{"compound": "wurtzite AlN", "space_group": "#186", "system": "complex of Ga substituting for Al and a N vacancy, charge -2, spin 1/2, about Cs symmetry, nucleus: Al with 3 N at 1.99 to 2.01 Å, with the most spin", "method": "PBEsol on HSE06 geometries", "²⁷Al quadrupolar coupling constant [MHz]": 5.04, "Voronoi spin population of the atom [electrons]": 0.198}
{"compound": "corundum (Al₂O₃)", "system": "complex of Ca substituting for Al and Ga substituting for Al, charge 0, spin 1/2, about C1 symmetry, nucleus: Al with 6 O at 1.81 to 2.03 Å, 2.0 Å from the atom with the most spin", "method": "r2SCAN on HSE06 geometries", "²⁷Al quadrupolar coupling constant [MHz]": 4.80, "Voronoi spin population of the atom [electrons]": -0.007}